Formula; Symmetry; System; Functional; Theoretical largest gap near EF [eV]; Theoretical E_LUMO − E_HOMO [eV]
HgMgTe2; Pmn2_1; substitutional cadmium impurity at the mercury site (CdHg), 1 in 8; TM; 0.880; 0.880